Simulation summary

MgPtMoO₆ (P6₃22) by r²SCAN => energy of formation -1.67 eV/atom
Mo3O4 (I41/amd) by r2SCAN+U => energy of formation -1.62 eV/atom
Cu₂VO₅ (C2/c) by r²SCAN => theoretical band gap 0.00 eV
Co₆NiPd (Fm-3m), double counting: fixed, bands: pbesol, kelvin: 600 by PBEsol+DMFT at 600 K with a fixed double counting => magnetic ions' share of the states at the poorer edge of the gap by DMFT, taken as 0 if there is no gap or a wide band sets it 0.00 %, mean lasting moment of the Co atoms by DMFT 1.05 μB
Co₅AlSi₂(112) surface (Immm) by GGA-PBEsol => surface energy 2.29 J/m2
Ni₂HfO₃(O₂) (Pnnm) by HSE => largest atomic moment 1.69 μB, magnetisation 0.00 T, lead of parallel spins over the best other order -8 meV per magnetic atom
Pa₂AlC₂ (I4/mmm) by r²SCAN => energy of formation -0.51 eV/atom
Ba₃Mn₃O₇ (Cc) by r²SCAN => net moment 0.00 μB/atom
CuSO₄ (Pnma) by r2SCAN+U => net moment 0.00 μB/atom
Au₂VSb (P-1) by r2SCAN+rVV10 => energy of formation -0.07 eV/atom
AlGeBi (P2/m) by r2SCAN+rVV10 => energy of formation 0.06 eV/atom
TaRh₃Ge₃ (Pnma) by r²SCAN => density 10.49 g/cm³, energy above competing phases 239 meV/atom, cohesive energy 5.48 eV/atom, states at Fermi level 0.52 per eV per atom
Na2SrGe (Fm-3m), (100) surface by r²SCAN => surface energy 0.28 J/m2
CoAl2 (Cmmm), no spin by r²SCAN => energy of formation -0.22 eV/atom
CsMg(BF₄)₃(0001) surface (R-3) by r²SCAN => surface energy 0.13 J/m2
Ni₃TiO₅ (P3) by r2SCAN+U (remark: the magnetic order is undecided) => largest atomic moment 1.67 μB, magnetisation 0.09 T, lead of parallel spins over the best other order -65 meV per magnetic atom
Sc₆Si (P-3m1) by r²SCAN => density 3.02 g/cm³, energy above competing phases 217 meV/atom, cohesive energy 4.21 eV/atom, states at Fermi level 0.67 per eV per atom
PON (I2₁2₁2₁) by HSE => theoretical least direct gap 7.28 eV
SrCaRuH₆ (F-43m) by r2SCANh => theoretical band gap 3.54 eV
ZrSn₂O₄ (I4/mmm) by diffusion Monte Carlo on cohesion (with LDA's fixed nodes) => cohesive energy by diffusion Monte Carlo 5.77 eV per atom
Ni₈Sn (I4/mmm) by GGA-PBEsol => shear modulus 83 GPa, Young's modulus 221 GPa
BaFe2TiO6 (Cm) by r2SCAN+U => volume 11.9 Å³/atom
Hf₆V₂Ge (P-3m1) by r²SCAN => density 11.27 g/cm³, energy above competing phases 134 meV/atom, cohesive energy 5.82 eV/atom, states at Fermi level 0.40 per eV per atom
Nb₂Rh₂B₃ (Pc) by r²SCAN => volume 11.3 Å³/atom